- (101)-oriented Ir5Sn7 surface in I4mm, no. 107, terminated by a half-occupied layer of Sn over 2 Sn and Ir: DFT-r2SCAN work function Φ 4.48 eV
- (010)-oriented BiFeOTe2 surface in P1, no. 1, terminated by Te over Te and 2 Fe: DFT-r2SCAN work function Φ 4.93 eV